* Br<sub>2</sub>I<sub>2</sub>K<sub>2</sub>Te (space group #59): DSH calculated band gap 3.5 eV
* In5Br4I (space group C2/m), +3.6% shear strain between [001] and [010]: LDA calculated smallest direct gap 1.091 eV
* AlGeInMgO<sub>6</sub> (space group #146), in the MgAlInSnO<sub>6</sub> lattice: r2SCAN+rVV10 electron effective mass 0.28 electron masses
* CMo<sub>2</sub>N<sub>3</sub>Nb<sub>2</sub> (space group #156), under 6 GPa pressure: r2SCAN change in volume -1.755 %
* Mg2TiO4 (space group Imma), -2.4% biaxial strain in the (010) plane: r2SCAN volume 10 Å³ per atom
* MgO<sub>7</sub>Si<sub>2</sub>Sn (space group #5): PBEsol calculated smallest direct gap 3.445 eV
* Ca<sub>2</sub>Ga<sub>2</sub>O<sub>5</sub> (space group #46), -2% equibiaxial strain in (001): HSE06 calculated band gap 4.3 eV
* GeO2 (space group Pa-3): r2SCAN bulk modulus 281 GPa; vs lab value: GeO2 (rutile, P42/mnm): bulk modulus = 265 GPa (single crystal, isothermal, K' assumed 4, diamond anvil cell XRD)